Simulation summary

1. Ni2Si in Pnma, No. 62, Fe_Ni defect, the lowest of the inequivalent sites: r²SCAN Bader charge on Fe 0.18 e, magnetic moment on the Fe atom 2.04 μB, relaxation volume ΔV_rel 1.3 Å^3, closest Fe-Si contact 2.34 Å, closest Fe-Ni contact 2.55 Å